First-principles data

formula, system, functional, remark, "core-level Zr 3d5/2 binding energy (from the vacuum level of the adsorbate-free surface, calibrated to one measured line) [eV]"
"hydroxylated monoclinic ZrO2(-111), with 4.5 bridging OH per nm²", "surface Zr atom (bonded to 6 O, and to N of the adsorbate; 1.3 Å below the adsorbate-free surface's top heavy atom) beside intact adsorbed BuNH2, coverage 0.75 per nm²", HSE06 ΔSCF on r²SCAN+rVV10 geometries, "its lab check passed, but had no case like this; its calibration, in a metal, may not carry over; a bond of the surface opens; less sure for a transition metal in a compound", 186.34